Simulation summary

| crystal | case | method | remark | result |
|---|---|---|---|---|
| am-InGaZnO4 with a surface OH concentration of 6.9 per nm² | surface O atom (bonded to Zn and Ga, and to Ta of the adsorbate; 0.6 Å below the adsorbate-free surface's top heavy atom) beside the adsorbed product of the step O-H* + Ta(NtBu)(NEt2)3 → O-Ta(NtBu)(NEt2)2* + HNEt2, coverage 0.86 × 10¹⁴ cm⁻² | r2SCAN on r2SCAN+rVV10 geometries | one small patch, and a learned potential made the glass; the surface is metastable, as it has a lower form; the product may have lower forms | Bader effective charge of oxygen in the ground state -1.28 e; q_Bader(O) with the core hole (hole charge included) -0.79 e |
| H/Ge(110) at a coverage of one H on every top-layer Ge atom | etch step (*Ge)(*GeH)GeF2 + F2(g) → (*GeH)GeF3 + *GeF (F2 breaking the Ge-Ge back bond; once the site has reacted with 1 HF), simulation box with 1.36 nm² in-plane area | HSE06-D3(BJ)//r2SCAN+rVV10 | not checked against measurements | E_rxn (product minus isolated reactants) -6.41 eV |
| initially bare Si(111), with adatoms and rest atoms (2×2), after adsorbing 11.7 F per nm² | 1.53 nm² cell | r2SCAN+rVV10 | a rebuilt layer, which a real surface needn't reach | mean Bader charge of added F bonded to 1 Si -0.86 e; mean bonded F-Si interatomic distance, added F attached to 1 Si 1.587 angstrom |
| gas-phase dissociative electron attachment e⁻ + Ti(tBu)(OMe)3 → Ti(OMe)3 + tBu⁻ | - | B2GP-PLYP-D3(BJ)//ωB97X-D3(BJ) | not checked against measurements | 0 K thermochemical threshold energy 2.35 eV |